Calculated properties

Formula  System  Method  Remark  Result
bare Cu(111)  reaction SiH(NMe2)3 → SiH(NMe2)2* + NMe2* (SiH(NMe2)3 = tris(dimethylamino)silane), 0.88 nm² cell, gas at 10 Pa  transition-state theory on r2SCAN+rVV10  this method missed its lab check on sticking probabilities; with estimated vibrations  log10 of the first-order pre-exponential factor for reaction of the adsorbed species in s⁻¹ at 250 °C 12.8; log10 of the forward rate constant from the adsorbed state (s⁻¹) at 250 °C 2.4
HfO₂(1̄11) (monoclinic, chlorinated, terminal Cl 2.3/nm², bridging Cl 6.9/nm²)  butanethiol adsorbed, surface cell area 1.31 nm²  optB88-vdW//r2SCAN+rVV10  not checked against measurements; includes the strain of a crowded layer  molecular E_ads, negative for exothermic adsorption -0.64 eV
freestanding (100)-oriented tetragonal ZrO₂ (P42/nmc) thin film with a thickness of 12 cation layers  3.6 x 3.6 x 5.2 Å reference cell for hkl, uncovered surfaces  PBEsol on r2SCAN+rVV10 geometries  not checked against measurements  γ_surf (mean of both faces) 1.26 J m⁻²; relative energy ΔE referenced to monoclinic P21/c bulk 324.5 meV per cation; bulk energy difference ΔE, parent phase minus monoclinic (P21/c) phase 78.7 meV per cation; size of the vacuum-level shift from one face to the other 0.01 eV
Si-substituted rutile TiO₂ (1 Si_Ti per 8-f.u. cell)  coherent (110) film at -2% biaxial strain, one C2/m domain, ideal rutile axes chosen so that a ≤ b, 0 K, strain held constant  PBEsol  the same calculation in r2SCAN+rVV10 missed its lab check; for one orientation of the dopants; undoped rutile TiO2 comes out much too soft  isotropic average of the static dielectric tensor 54.7; out-of-plane static dielectric constant 64.2; static dielectric constant along a 52.5; static permittivity εb 52.5; zero-frequency relative permittivity for E ∥ c 59.0